DFT results

compound; system; functional; remark; result
amorphous 3:2:1 indium-gallium-zinc oxide; "O atom (bonded to 3 In, 1 Ga and 1 Zn; 3.67 Å from the defect) at interstitial H (charge -1; as H on metal; nearest metals In at 1.8 Å, In at 2.2 Å, Zn at 2.8 Å, In at 3.2 Å and Ga at 3.4 Å)"; r²SCAN; "not checked against measurements; a learned potential made the glass; usually not the lowest form at this charge; without the cell's charged background, about 0.2 eV higher per unit of positive charge; with the core hole its sign may differ"; "O 1s binding energy shift in the initial-state approximation, relative to the O mean in the pristine film 0.18 eV; O 1s binding energy shift in the initial-state approximation, relative to the same atom without the defect -0.31 eV"
Mg diffusion along the Σ3 (111)[1-10] symmetric tilt grain boundary in fcc Cu; -; GGA-PBEsol; the same calculation in r2SCAN missed its lab check; "Ea along [1-10], with any defect formation energy included 1.85 eV; Ea along [11-2], with any defect formation energy included 1.85 eV; activation energy difference relative to bulk diffusion, along the easiest direction -0.03 eV; ΔQ + E_seg for the direction of lowest activation energy, with ΔQ = Qgb − Q_bulk -0.04 eV"